Compound & Symmetry & Case & Method & Isotropic average of the electron mobility at room temperature [cm2/V·s] & Average electron mobility in the strained plane at room temperature [cm2/V·s] & 300 K electron mobility, perpendicular to the plane of strain [cm2/V·s] & Hole mobility μ$_h$ at room temperature (averaged over directions) [cm2/V·s] & Average hole drift mobility in the plane of strain at room temperature [cm2/V·s] & μ$_p$ normal to the strained plane at room temperature [cm2/V·s] \\
\hline
AgAlSe$_2$ & P-4m2, No. 115 & -1.2% biaxial strain in the (001) plane & PBEsol on HSE06 bands with spin–orbit coupling & 620.5 & 615.0 & 631.5 & 37.91 & 36.98 & 39.75 \\